Simulation summary

Within LAK on r2SCAN geometries, a Ga atom (bonded to 4 O; 3.77 Å from the defect) at an O vacancy (charge 0; the missing O was bonded to 1 Ga and 2 Zn; nearest metals Zn at 1.5 Å, Ga at 1.7 Å, Zn at 1.9 Å, Ga at 3.2 Å and In at 3.6 Å) in amorphous 1:4:1 indium-gallium-zinc oxide (remark: such values missed their lab check; a learned potential made the glass; includes a lasting rearrangement of the glass; the sign means little, as η is near 1) is found to have a ⁷¹Ga quadrupole coupling C_Q (eQV_zz/h) of -24.2 MHz.
Within r2SCAN with semicore states, a Ga atom (bonded to 4 O at 1.81 to 1.84 Å) in In-Ga-O in the amorphous phase (In:Ga at. ratio 1:2) (defect-free, quenched sample 8) (remark: such values missed their lab check; a learned potential made the glass) is found to have a ⁷¹Ga quadrupole coupling C_Q (eQV_zz/h) of -11.4 MHz.
A Ga atom (with a share of the trapped electrons; neighbours O at 1.84, 1.92 and 1.93 Å; nearest metal In at 2.75 Å; 1.98 Å from the defect) at an O vacancy (charge 0; the missing O was bonded to 1 In, 1 Ga and 1 Zn; nearest metals In at 1.8 Å, Ga at 2.0 Å, Zn at 2.2 Å, In at 3.3 Å and In at 3.5 Å) in amorphous 2:3:1 indium-gallium-zinc oxide was studied in HSE06 on r2SCAN geometries (remark: such values missed their lab check; a learned potential made the glass; includes a lasting rearrangement of the glass; the sign means little, as η is near 1), where its ⁷¹Ga quadrupole coupling C_Q (eQV_zz/h) equals -15.1 MHz and its asymmetry parameter of the nuclear quadrupole interaction equals 0.99.
Within LAK on r2SCAN geometries, a Ga atom (bonded to 4 O; 3.72 Å from the defect) at interstitial H (charge -1; as H on metal; nearest metals Zn at 1.6 Å, Ga at 1.7 Å, Ga at 3.5 Å, In at 3.5 Å and In at 3.6 Å) in amorphous 1:1:2 indium-gallium-zinc oxide (remark: such values missed their lab check; a learned potential made the glass; usually not the lowest form at this charge; the sign means little, as η is near 1) is found to have a ⁷¹Ga quadrupole coupling C_Q (eQV_zz/h) of 15.6 MHz.
Within LAK on r2SCAN geometries, a Ga atom (bonded to 4 O; 3.20 Å from the defect) at an O vacancy with one H 2.6 Å away (charge -1; as H on metal; the missing O was bonded to 2 In and 2 Zn; the metals nearest to the vacant site are In at 1.6 Å, In at 2.0 Å, Zn at 2.2 Å, Zn at 2.3 Å and Ga at 3.4 Å) in reduced-density amorphous InGaZnO<sub>4</sub> (ρ = 5.24 g cm⁻³) (remark: such values missed their lab check; a learned potential made the glass; metals trap two of the electrons, and in HSE06 such forms are almost never as stable as charge +1) is found to have a ⁷¹Ga quadrupole coupling C_Q (eQV_zz/h) of 25.5 MHz.
A Ga atom (bonded to 4 O; 3.70 Å from the defect) at an O vacancy holding one H (charge -1; as H on metal; the missing O was bonded to 3 Ga; nearest metals Ga at 1.5 Å, Ga at 1.7 Å, Ga at 2.1 Å, Zn at 3.6 Å and Ga at 3.6 Å) in Ga-Zn-O in the amorphous phase (Ga:Zn at. ratio 2:1) was studied in r²SCAN (remark: such values missed their lab check; a learned potential made the glass; metals trap two of the electrons), where its ⁷¹Ga quadrupole coupling C_Q (eQV_zz/h) equals -22.7 MHz and its asymmetry parameter of the nuclear quadrupole interaction equals 0.51.
Within LAK on r2SCAN geometries, a Ga atom (bonded to 4 O at 1.83 to 1.89 Å) in Ga-Zn-O in the amorphous phase (Ga:Zn at. ratio 5:1) (defect-free, quenched sample 5) (remark: such values missed their lab check; a learned potential made the glass) is found to have a ⁷¹Ga quadrupole coupling C_Q (eQV_zz/h) of 10.0 MHz.
Within HSE06 on r2SCAN geometries, a Ga atom (bonded to 5 O; 2.94 Å from the defect) at an O vacancy holding two H (charge 0; as two H on metals; the missing O was bonded to 3 Ga; nearest metals Ga at 1.9 Å, Ga at 2.2 Å, Ga at 2.6 Å, Ga at 2.7 Å and Ga at 2.9 Å) in am-Ga<sub>2</sub>O<sub>3</sub> (remark: such values missed their lab check; a learned potential made the glass) is found to have a ⁷¹Ga quadrupole coupling C_Q (eQV_zz/h) of 16.7 MHz.
Within r²SCAN, a Ga atom (bonded to 4 O; 2.41 Å from the defect) at interstitial H (charge -1; as a hydroxyl; nearest metals Ga at 2.4 Å, Zn at 2.4 Å, In at 2.7 Å, Ga at 3.0 Å and Ga at 3.0 Å) in amorphous In-Ga-Zn oxide (In:Ga:Zn = 1:3:2) (remark: such values missed their lab check; a learned potential made the glass; metals trap two of the electrons, and in HSE06 such forms are almost never as stable as charge +1) is found to have a ⁷¹Ga quadrupole coupling C_Q (eQV_zz/h) of 14.0 MHz and an asymmetry parameter of the nuclear quadrupole interaction of 0.45.
A Ga atom (bonded to 5 O; 3.74 Å from the defect) at an O vacancy with one H 3.2 Å away (charge -1; as H on metal; the missing O was bonded to 3 In and 1 Ga; the metals nearest to the vacant site are Ga at 1.7 Å, In at 1.8 Å, In at 2.5 Å, Ga at 3.6 Å and Ga at 3.7 Å) in In-Ga-O in the amorphous phase (In:Ga at. ratio 1:1) was studied in HSE06 on r2SCAN geometries (remark: such values missed their lab check; a learned potential made the glass; metals trap two of the electrons, and in HSE06 such forms are almost never as stable as charge +1), where its ⁷¹Ga quadrupole coupling C_Q (eQV_zz/h) equals 13.2 MHz.
Within LAK on r2SCAN geometries, a Ga atom (bonded to 4 O at 1.82 to 1.92 Å) in In-Ga-O in the amorphous phase (In:Ga at. ratio 2:1) (defect-free, quenched sample 3) (remark: such values missed their lab check; a learned potential made the glass) is found to have a ⁷¹Ga quadrupole coupling C_Q (eQV_zz/h) of 20.8 MHz.
Within r2SCAN with semicore states, a Ga atom (bonded to 4 O at 1.84 to 1.87 Å) (the higher in coupling of 2 such) in Ga-Zn-O in the amorphous phase (Ga:Zn at. ratio 1:1) (defect-free, quenched sample 6) (remark: such values missed their lab check; a learned potential made the glass) is found to have a ⁷¹Ga quadrupole coupling C_Q (eQV_zz/h) of -4.5 MHz.
Within HSE06 on r2SCAN geometries, a Ga atom (bonded to 4 O; 3.85 Å from the defect) at an O vacancy holding one H (charge -1; as H on metal; the missing O was bonded to 1 Ga and 3 Zn; nearest metals Zn at 1.6 Å, Zn at 2.2 Å, Zn at 2.2 Å, Ga at 2.3 Å and Zn at 3.3 Å) in amorphous Ga-Zn oxide (Ga:Zn = 1:5) (remark: such values missed their lab check; a learned potential made the glass; it may ionize in a larger cell; metals trap two of the electrons, and in HSE06 such forms are almost never as stable as charge +1) is found to have a ⁷¹Ga quadrupole coupling C_Q (eQV_zz/h) of -8.4 MHz.
Within r²SCAN, a Ga atom (bonded to 5 O; 3.78 Å from the defect) at an O vacancy (charge 0; the missing O was bonded to 1 In and 2 Ga; nearest metals In at 1.4 Å, Ga at 1.5 Å, Ga at 2.5 Å, In at 3.4 Å and Ga at 3.6 Å) in In-Ga-O in the amorphous phase (In:Ga at. ratio 1:5) (remark: such values missed their lab check; a learned potential made the glass; the sign means little, as η is near 1) is found to have a ⁷¹Ga quadrupole coupling C_Q (eQV_zz/h) of -5.8 MHz and an asymmetry parameter of the nuclear quadrupole interaction of 0.90.
Within HSE06 on r2SCAN geometries, a Ga atom (bonded to 4 O; to 5 O without the defect; 2.27 Å from the defect) at an O vacancy (charge +2; the missing O was bonded to 1 In, 2 Ga and 1 Zn; nearest metals Ga at 2.1 Å, Ga at 2.3 Å, In at 2.7 Å, Ga at 3.0 Å and Zn at 3.0 Å) in amorphous 2:1:1 indium-gallium-zinc oxide (remark: such values missed their lab check; a learned potential made the glass; includes a lasting rearrangement of the glass) is found to have a ⁷¹Ga quadrupole coupling C_Q (eQV_zz/h) of 27.0 MHz.
A Ga atom (bonded to 4 O at 1.81 to 1.93 Å) in In-Ga-O in the amorphous phase (In:Ga at. ratio 3:1) (defect-free, quenched sample 5) was studied in LAK on r2SCAN geometries (remark: such values missed their lab check; a learned potential made the glass; the sign means little, as η is near 1), where its ⁷¹Ga quadrupole coupling C_Q (eQV_zz/h) equals 17.6 MHz.